Compound; Symmetry; Case; Method; Result
hexagonal trirubidium antimonide; P63/mmc, No. 194; -; DFT-r2SCAN; volume 49.5 Å^3/atom
ZrSSe; -; sheet; DFT-PBE; average electron effective mass 0.44 m0